monoclinic AlF6LiZn (space group P2, monoclinic) was studied in DFT-r2SCAN, where its energy of formation equals -3.27 eV per atom. rhombohedral Ca3O4Sr (space group R-3m, rhombohedral) was studied in DD-r2SCANH with spin-orbit coupling, where its excess of the least direct gap over the band gap by DD-r2SCANH equals 0.34 eV. Within VASP (PBE), the charge-neutral OV defect with cap germanium and side and back carbon in zinc-blende SiC strained by (−2, −2, +2)% is found to have a zero-field splitting D of 1481 MHz, a rhombic splitting E of 272 MHz, a contact coupling a of ¹³C at C1 of 33.4 MHz and a dipolar coupling b of ¹³C at C1 of 24.4 MHz. monoclinic F4GaTl (space group C2/c, monoclinic) was studied in r2SCAN+rVV10, where its calculated band gap equals 4.53 eV.